[G0W0 from r2SCAN, with spin-orbit coupling where it matters, at 300 K] Cu2InGaTe4 in I-4, start: r²SCAN, carriers: electrons: electron DOS effective mass (G0W0) = 0.07 m_0